- clean (101) face of TiO2 in the anatase structure, surface Ti atom (bonded to 5 O, and to Cl of the adsorbate; 0.8 Å below the adsorbate-free surface's top heavy atom; one of 3 alike) beside intact adsorbed ZrCl4, θ = 0.86 nm⁻²: HSE06 ΔSCF on r2SCAN+rVV10 geometries (remark: its lab check passed, but had no case like this; less sure, as electrons probably drifted into a level that the hole pulls down; less sure for a transition metal in a compound) Ti 2p3/2 core-level shift with respect to the substrate line -0.02 eV